Calculations on SbTe2Se6 in C2/m with r2SCAN+rVV10 yield an atomic volume of 27.4 Å^3/atom.
With HSEsol, we obtain for TaIBr4 in P-1 an atomic volume of 35.1 Å^3/atom.
With r2SCAN, we obtain for ZrScAs₂ in I4₁/amd an atomic volume of 20.3 Å^3/atom.
With r2SCAN, we obtain for Rh₆Ho₂B in Fm3̄m an atomic volume of 14.9 Å^3/atom.
With r2SCAN+rVV10, we obtain for In₂Sc₃Te₆ in C2/m an atomic volume of 30.9 Å^3/atom.
Calculations on AlMgCa in Imma with r2SCAN yield an atomic volume of 24.3 Å^3/atom.
Calculations on EuGd3S4 in R-3m with r2SCAN yield an atomic volume of 22.5 Å^3/atom.
Calculations on Fe₃Sr₂O₃Se₂ in Pbam with r2SCAN yield an atomic volume of 15.8 Å^3/atom.
With HSE06, we obtain for HfGe2O6 in C2/c an atomic volume of 14.1 Å^3/atom.
Calculations on SnCdAg₂Te₃Se in Cm with r2SCAN+rVV10 yield an atomic volume of 31.8 Å^3/atom.
With r2SCAN, we obtain for GaFeMn in P4/nmm an atomic volume of 13.3 Å^3/atom.
Calculations on LaPtGa3 in I-4m2 with r2SCAN yield an atomic volume of 19.6 Å^3/atom.